{"formula": "m-HfO2", "case": "Lu incorporated on the Hf sublattice next to Zr incorporated on the Hf sublattice, charge +1, spin 1, about C1 symmetry, nucleus: Hf with 7 O at 2.04 to 2.20 Å, 2.11 Å from the atom with the most spin", "xc": "PBEsol on HSE06 geometries", "∫(ρ↑ − ρ↓) dV over the atom's Voronoi cell [electrons]": -0.012}
{"formula": "4H-SiC", "sg": "P63mc", "case": "Ag on Si's site, 4H polytype, charge +1, spin 1, on the hexagonal site of Si, about C1 symmetry, nucleus: Ag with 4 C at 2.12 to 2.15 Å, part of the defect, 2.14 Å from the atom with the most spin", "xc": "DD-PBE0 on HSE06 geometries", "∫(ρ↑ − ρ↓) dV over the atom's Voronoi cell [electrons]": 0.293}
{"formula": "Si", "case": "Se on a lattice site next to Zn on a lattice site, charge +1, spin 1/2, about Cs symmetry, nucleus: Si with 4 Si at 2.35 to 2.37 Å, 2.35 Å from the atom with the most spin, mean of 2 alike", "xc": "PBEsol on HSE06 geometries", "remark": "probably depends on the cell's size", "∫(ρ↑ − ρ↓) dV over the atom's Voronoi cell [electrons]": 0.029}